{"formula": "Si", "case": "C-Au pair (Cᵢ–Au_Si), defect charge -2, Cs point symmetry", "xc": "PBEsol at r²SCAN's lattice", "⟨d(C–Si)⟩ (defect C, 3 neighbors, 64-site cell, 1 k-point) [Å]": 1.829}